DFT results

A neutral barium vacancy (12-fold site) in Ba3Sc2O7 (I4/mmm) (simulation box of 24 atoms) was studied in DFT (LDA), where its density of states N(E) averaged over approximately E_F ± 0.4 eV equals 1.145 states/eV per atom.

Within r2SCAN+D3(BJ)-ATM, nitrogen at the oxygen position in Ba2PtInO6 (Fm-3m) (on 1 of 24 sublattice sites) is found to have a density of states N(E) averaged over approximately E_F ± 0.4 eV of 0.542 states/eV per atom.

MoPd3 (I4/mmm) was studied in DFT (r2SCAN), where its density of states N(E) averaged over approximately E_F ± 0.4 eV equals 0.746 states/eV per atom.

Within r2SCAN-L, copper at the nickel position in Zr2Ni2Ag (P4/mbm) (on 1 of 12 sublattice sites) is found to have a density of states N(E) averaged over approximately E_F ± 0.4 eV of 0.768 states/eV per atom.

Within DFT (r2SCAN), a neutral cobalt vacancy (next to 3 Al and 9 Co) in Co5Al (P-62m) (simulation box of 36 atoms) is found to have a density of states N(E) averaged over approximately E_F ± 0.4 eV of 0.827 states/eV per atom, a spin polarisation near the Fermi level of -61.57 % and a max. atomic spin moment m_s of 1.859 μB.

A neutral aluminum vacancy in Au5Al (P-62m) (simulation box of 36 atoms) was studied in hybrid DFT (HSE06), where its density of states N(E) averaged over approximately E_F ± 0.4 eV equals 0.261 states/eV per atom.

A neutral Co vacancy in CoSi4 (P3121) (30-atom cell) was studied in rSCAN (remark: doubtful: the average over energy may be far from the value at the Fermi level itself, and can even change the other way), where its density of states N(E) averaged over approximately E_F ± 0.4 eV equals 0.268 states/eV per atom.

A neutral platinum vacancy (site 1 of 5) in Pt5Pd7 (Cm) (simulation box of 36 atoms) was studied in DFT (r2SCAN), where its density of states N(E) averaged over approximately E_F ± 0.4 eV equals 1.508 states/eV per atom.

A neutral Te interstitial in CaIn2SnTe4 (P2/m) (32-atom cell) was studied in r2SCAN+SOC, where its density of states N(E) averaged over approximately E_F ± 0.4 eV equals 0.357 states/eV per atom.

Within DFT (r2SCAN), O substituting for N in Ti4SiN2 (Cmcm) (1 in 12) is found to have a density of states N(E) averaged over approximately E_F ± 0.4 eV of 0.502 states/eV per atom.

Within rMS-RPBEl, Rh3Cu3Ni2 (Amm2) is found to have a density of states N(E) averaged over approximately E_F ± 0.4 eV of 1.197 states/eV per atom, a spin polarisation near the Fermi level of -20.91 % and a max. atomic spin moment m_s of 0.651 μB.

Within DFT (PBEsol), a neutral platinum vacancy (site 2 of 3) in SrPt3 (R-3m) (simulation box of 36 atoms) is found to have a density of states N(E) averaged over approximately E_F ± 0.4 eV of 0.562 states/eV per atom.